{"compound": "Pt2S3Te", "space_group": "P3m1", "system": "S-site As (AsS) (site 2 of 3), substituted fraction x = 1/12", "method": "MS2", "remark": "doubtful: it includes the strain energy of another functional's geometry", "substitution energy [eV]": 0.07}
{"compound": "Mn2SeTe", "space_group": "Cm", "system": "neutral Te vacancy (VTe), vs. pure elements, 32 atoms/cell", "method": "r²SCAN+rVV10", "remark": "doubtful: it includes the strain energy of another functional's geometry", "formation energy [eV]": 3.17}